Simulation summary

Within PBEsol, NiAl in Pnma is found to have a crystal density of 5.957 g/cm³, a mean distance to the closest neighbouring atom of 2.443 Å, an a of 4.699 Å, a b-axis length of 4.104 Å, a cell parameter along the c axis of 4.954 Å and an average Al-site bond length (8 nearest neighbors) of 2.527 Å. When NiAl (B2, Pm-3m) is measured, the density is 5.96 g/cm³. Within PBE, Y₂InN₃ in I4/mmm is found to have a crystal density of 6.499 g/cm³, a mean distance to the closest neighbouring atom of 2.382 Å, an a of 3.441 Å, a cell parameter along the c axis of 14.44 Å and an average Y-site bond length (6 nearest neighbors) of 2.424 Å. ZrCrN₂ in P-6m2 was studied in PBE, where its crystal density equals 6.931 g/cm³, its mean distance to the closest neighbouring atom equals 2.130 Å, its a equals 2.905 Å, its cell parameter along the c axis equals 5.611 Å and its average Cr-site bond length (6 nearest neighbors) equals 2.069 Å. Within rev-vdW-DF2, ordered TiS₀.₂₅Se₀.₂₅Te₁.₅ in Pm is found to have a crystal density of 5.783 g/cm³, a mean distance to the closest neighbouring atom of 2.680 Å, an a of 6.317 Å, a b-axis length of 3.653 Å, a cell parameter along the c axis of 13.29 Å and a ∠(a, c) of the conventional cell of 90.06 deg. CsCl-type RuSi ((001) in-plane biaxial strain of +1%) was studied in PBEsol, where its crystal density equals 8.537 g/cm³, its mean distance to the closest neighbouring atom equals 2.537 Å, its shortest Si–neighbor distance in the first coordination shell equals 2.537 Å, its longest center-to-vertex distance in the Si coordination polyhedron equals 2.537 Å and its out-of-plane strain normal to (001) equals -0.550 %. In experiments on unstrained RuSi (β, B2, Pm-3m), the density is 8.5 g/cm³. Within PBE, ScLiSn in F-43m is found to have a crystal density of 4.473 g/cm³, a mean distance to the closest neighbouring atom of 2.740 Å, an a of 6.328 Å and an average Li-site bond length (8 nearest neighbors) of 2.740 Å. Within PBEsol, ZnGeN₂ in P3m1 is found to have a crystal density of 5.983 g/cm³, a mean distance to the closest neighbouring atom of 1.873 Å, an a of 3.172 Å, a cell parameter along the c axis of 5.289 Å and a first-shell ⟨d⟩ at the Ge site of 1.780 Å. WNbMo2 in P2/m was studied in PBEsol, where its crystal density equals 12.24 g/cm³, its mean distance to the closest neighbouring atom equals 2.735 Å, its a equals 2.743 Å, its b-axis length equals 4.467 Å, its cell parameter along the c axis equals 5.265 Å and its ∠(a, c) of the conventional cell equals 99.78 deg.